Simulation summary

ordered Hg0.75Zn0.25Te (I-42m) by HSE06 -> calculated direct band gap 0.47 eV
ZrFe4Si2 (Cmmm) by r2SCAN -> V/N 14 Å³/atom
KY2MnO5 (Immm) by r2SCAN+U -> calculated E_g 1.0 eV
Ba6AsN3 (P6_3/m) by HSE06 -> calculated direct band gap 0.54 eV
Na3Ti6NbO16 (P21/m) by r2SCAN+rVV10 -> modulus of rigidity 22 GPa, Young modulus 59 GPa
Hf2MnFe4Ir (Fd-3m) by r2SCAN -> E_form -0.2 eV per atom
Tl3Bi2Br9 (P-3m1) by PBE -> V/N 40 Å³/atom
OsTeSe (Pca2_1) by r2SCAN -> calculated E_g 0.2 eV